Simulation summary

At the r2SCAN level, the (001) face of Cu3 O4 Sr1 (P4/mmm) (terminated by a half layer of Sr, with Cu3O4 beneath) shows a surface energy of 0.68 J/m².
At the r²SCAN with HSE06 band edges level, the point defect V(O) in Hf2 O5 Se2 Y2 (I4/mmm) (Wyckoff position 8g (0, 0.5, 0.1)) (remark: further charges may be stable) shows a transition level above valence band (+2/+1) of 0.80 eV, a transition level below conduction band (+2/+1) of 2.30 eV, a transition level above valence band (+1/0) of 1.38 eV and a transition level below conduction band (+1/0) of 1.72 eV.
At the r²SCAN with HSE06 band edges level, Sb on Ge's site in Be2SnGeP4 (I-4) (in the growth that favours it most) (remark: further charges may be stable) shows a formation energy with Fermi level at valence band top (charge +1) of 0.36 eV and a formation energy with Fermi level at valence band top (charge 0) of 1.67 eV.
According to HSE06, the point defect V(O) in Ca1 O8 Te1 Zr2 (Cmmm) (Wyckoff site 4i, x = 0, y = 0.32, z = 0) (remark: further charges may be stable) has a transition level above valence band (+2/0) of 2.90 eV and a transition level below conduction band (+2/0) of 1.03 eV.
According to r2SCAN, the (100) face of ordered Sr0.0625Ca0.9375 (P4/mmm) (terminated by 8 Ca, with SrCa7 beneath) has a work function of 2.77 eV.
At the r2SCAN level, the (100) surface of SnGeF6 (Fm-3m) (ending in F over SnGeF4, from the bulk band edges) shows an ionization potential of 8.09 eV.
At the r2SCAN level, the Hf(Y)–O(i) pair in cubic yttrium(III) oxide (Ia-3) shows a transition level above valence band (+2/+1) of -0.23 eV, a transition level above valence band (+1/-1) of 1.01 eV and a transition level above valence band (-1/-2) of 4.79 eV.
According to r2SCAN, the point defect V(Zn)[0] in ordered Mg0.9375Zn0.0625O (P4/mmm) (μ_Zn at the Zn-rich limit) has a unrelaxed formation energy of 7.21 eV.
According to r²SCAN with HSE06 band edges, the point defect H(i) in Cu2 S1 Si1 Te3 Zn1 (Cm) (at the chemical potential limit most favorable to the defect) has a formation energy with Fermi level at valence band top (charge +1) of 1.41 eV and a formation energy with Fermi level at valence band top (charge -1) of 2.04 eV.
At the r²SCAN+U level, a statistically disordered mixed crystal of LuV0.125Ni0.875O3 (Pnma) shows a formation energy of -2.62 eV per atom.
At the r2SCAN level, the (001) surface of VNiGe (Pnma) (ending in V over Ge) shows an outer atoms move out from slab middle (V) of -0.23 Å.
At the r²SCAN+U level, Ca1 O4 Ti2 (Cmcm) shows a calculated least direct gap of 1.26 eV.
According to r2SCAN, the (001) face of Rh5 Sc1 Y4 (P4/mmm) (terminated by a half layer of Y, with Rh, Y, Rh, Y, Rh and Y beneath) has a work function of 2.26 eV.
According to r²SCAN+rVV10, the (001) face of thallium tetrathiophosphate (Pnma) (S-terminated, with 2 Tl beneath) has an outer atoms move out from slab middle (S) of 0.06 Å.
At the r2SCAN level, the (010) face of Lu1 O9 Ru3 (P21/m) (terminated by 2 O, with O beneath and, on the other side, LuO3-terminated, with 2 O beneath) shows a mean surface energy of 1.32 J/m² and a mean tensile surface stress averaged over directions of 0.1 N/m.
At the r2SCAN level, the (11-1) face of Ca1 Mg5 Se6 (C2/m) (Se-terminated, with 2 Mg beneath, from the bulk band edges) shows an ionization potential of 6.36 eV.
According to r2SCAN, the (001) face of Cl2 O7 Sm2 Ta2 (C2/m) (terminated by a half layer of O, with Cl beneath) has a surface energy of 0.98 J/m².
According to r2SCAN, the (301) surface of CoNi8 (I4/mmm) (ending in CoNi8 over CoNi8) has a work function of 4.94 eV.
At the r2SCAN level, the (210) face of copper zinc tin sulfide (Pmn21) (Cu2ZnSnS4-terminated, with Cu2ZnSnS4 beneath) shows a tensile surface stress averaged over directions of 0.4 N/m.
At the HSE06 level, the B(Si)–P(C) pair in 4H-carborundum (P63mc) (remark: B_Si–P_C(0) can rearrange into a lower defect) shows a binding energy (positive if they attract) (B_Si(-1) + P_C(+1) → B_Si–P_C(0)) of 1.65 eV.
According to r2SCAN, the point defect V(H)[0] in Ga1 H2 K1 (Cmcm) (μ_H at the H-rich limit) has a unrelaxed formation energy of 1.03 eV and a change of net moment of 1 μB.
At the r²SCAN+rVV10 with HSE06 band edges level, the point defect Cl(S) in 2H-molybdenum(IV) sulfide (P63/mmc) shows a zero phonon line (hole capture at charge 0) of 0.97 eV, a relaxation energy (hole capture at charge 0) of 0.18 eV, a mean phonon energy (hole capture at charge 0) of 29 meV, a lower bound on the Huang Rhys factor (hole capture at charge 0) of 6.0, a classical barrier to nonradiative capture (hole capture at charge 0) of 0.90 eV and an emission peak if radiative (hole capture at charge 0) of 0.80 eV.
According to r2SCAN, the (0001) face of Al3 Cu1 Y8 (P63mc) (terminated by a half layer of Y, with 3 Y and 3 Al beneath and, on the other side, terminated by a half layer of Y, with Y beneath) has a mean surface energy of 1.24 J/m² and a mean tensile surface stress averaged over directions of 1.1 N/m.
According to r2SCAN, the point defect V(Bi)[0] in Bi2 Ca2 O7 (Imma) (Wyckoff 4d, x = 0.25, y = 0.25, z = 0.75, bismuth-rich growth conditions) (remark: Another defect let the crystal relax to a form that is 4 meV per atom lower, so the crystal is unstable at 0 K) has a unrelaxed formation energy of 11.55 eV.